r2SCAN+rVV10 run on (Cl2)(AsF6) [C2/m] finished: density of states effective mass for electrons = 15 m0, effective density of states for electrons at T = 300 K = 1.4e+21 per cm³, energy distance from the lowest conduction band to the next = 2.92 eV, m_h* = 11 m0, hole DOS effective mass = 7.5 m0, effective density of states at the valence band edge at 300 K = 5.1e+20 per cm³
r2SCAN+rVV10 run on C12H11N2O8V [P2_1/m] finished: density of states effective mass for electrons = 3.4 m0, effective density of states for electrons at T = 300 K = 1.6e+20 per cm³, energy distance from the lowest conduction band to the next = 0.21 eV, m_h* = 3.4 m0, hole DOS effective mass = 3.5 m0, effective density of states at the valence band edge at 300 K = 1.6e+20 per cm³
DFT-r2SCAN run on KSr2GaO4 [Cmcm] finished: density of states effective mass for electrons = 0.44 m0, effective density of states for electrons at T = 300 K = 7.2e+18 per cm³, energy distance from the lowest conduction band to the next = 0.80 eV, m_h* = 5.4 m0, hole DOS effective mass = 8.4 m0, effective density of states at the valence band edge at 300 K = 6.2e+20 per cm³
DFT-r2SCAN run on K3SrPu2O9 [Cm] finished: density of states effective mass for electrons = 3.7 m0, effective density of states for electrons at T = 300 K = 1.8e+20 per cm³, CB1–CB2 separation within the CBM spin channel = 0.21 eV, energy offset to the CBM of the other spin channel = 0.17 eV, m_h* = 16 m0, hole DOS effective mass = 10 m0
r2SCAN+rVV10 run on Ca2GaSbSe5 [Cmc2_1] finished: density of states effective mass for electrons = 0.28 m0, effective density of states for electrons at T = 300 K = 3.7e+18 per cm³, energy distance from the lowest conduction band to the next = 0.45 eV, m_h* = 0.49 m0, hole DOS effective mass = 0.75 m0, effective density of states at the valence band edge at 300 K = 1.6e+19 per cm³
r2SCAN+U run on K2Ni2Mo3O12 [P2_1/c] finished: density of states effective mass for electrons = 5.3 m0, effective density of states for electrons at T = 300 K = 3.1e+20 per cm³, CB1–CB2 separation within the CBM spin channel = 0.00 eV, energy offset to the CBM of the other spin channel = 0.10 eV, hole DOS effective mass = 11 m0, effective density of states at the valence band edge at 300 K = 9.4e+20 per cm³
r2SCAN+rVV10 run on Cs3TlAu6S5 [P31m] finished: density of states effective mass for electrons = 1.4 m0, effective density of states for electrons at T = 300 K = 4.1e+19 per cm³, energy distance from the lowest conduction band to the next = 0.35 eV, m_h* = 11 m0, hole DOS effective mass = 11 m0, effective density of states at the valence band edge at 300 K = 9.3e+20 per cm³
DFT-r2SCAN run on Cs4BiPa3O12 [Im-3m] finished: density of states effective mass for electrons = 0.56 m0, effective density of states for electrons at T = 300 K = 1e+19 per cm³, energy distance from the lowest conduction band to the next = 2.02 eV, m_h* = 2.0 m0, hole DOS effective mass = 5.3 m0, effective density of states at the valence band edge at 300 K = 3.1e+20 per cm³
DFT-r2SCAN run on hexagonal lanthana finished: density of states effective mass for electrons = 2.9 m0, effective density of states for electrons at T = 300 K = 1.3e+20 per cm³, energy distance from the lowest conduction band to the next = 0.80 eV, m_h* = 2.4 m0, hole DOS effective mass = 9.8 m0, effective density of states at the valence band edge at 300 K = 7.8e+20 per cm³
r2SCAN+U run on Na2Ni(CO3)2 [R-3] finished: density of states effective mass for electrons = 5.4 m0, effective density of states for electrons at T = 300 K = 3.1e+20 per cm³, CB1–CB2 separation within the CBM spin channel = 0.19 eV, m_h* = 4.5 m0, hole DOS effective mass = 5.1 m0, effective density of states at the valence band edge at 300 K = 2.9e+20 per cm³
r2SCAN+rVV10 run on TaC10N2H10Cl4 [C2/m] finished: density of states effective mass for electrons = 6.6 m0, effective density of states for electrons at T = 300 K = 4.2e+20 per cm³, CB1–CB2 separation within the CBM spin channel = 0.17 eV, m_h* = 9.7 m0, hole DOS effective mass = 6.2 m0, effective density of states at the valence band edge at 300 K = 3.9e+20 per cm³
DFT-r2SCAN run on LiTlZnS2 [I-4m2] finished: density of states effective mass for electrons = 0.35 m0, effective density of states for electrons at T = 300 K = 5.2e+18 per cm³, energy distance from the lowest conduction band to the next = 1.85 eV, m_h* = 0.59 m0, hole DOS effective mass = 0.54 m0, effective density of states at the valence band edge at 300 K = 9.9e+18 per cm³